Simulation summary

| Formula | Theory | Remark | Result |
|---|---|---|---|
| the gas-phase reaction [BH2(NMe2)]2 → 2 BH2(NMe2) | a collision-limit estimate on PBE0-D3(BJ) | not checked against measurements | log10 of the upper limit to the high-pressure-limit rate constant (s⁻¹) at 200 °C 10.5; log10 of the upper limit to the high-pressure-limit rate constant (s⁻¹) at 300 °C 12.1 |
| substitutional point defect P_B in an unsupported h-BN monolayer | rev-vdW-DF2 | such values missed their lab check | charge-state transition level (+1/0) referenced to the VBM -0.26 eV; ε(+1/0) − E_vac -6.23 eV |